DFT results

Q: What does PBE give for the (11-20) surface of α-GeTe [R3m] (10.4 Å film)?
A: The ionization potential (IP) is 4.65 eV.

Task: estimate the PBE result for a sheet of SnPb3TeSSe2 (remark: doubtful).
Answer: ionization potential (IP) 4.26 eV

Task: estimate the PBE result for GaAlSbBi(112̄0) [R3m] (9.0 Å thick film).
Answer: ionization potential (IP) 4.41 eV

Q: What does LDA give for a sheet of HfZrSeS5 [Pm] (1 layer)?
A: The ionization potential (IP) is 5.83 eV.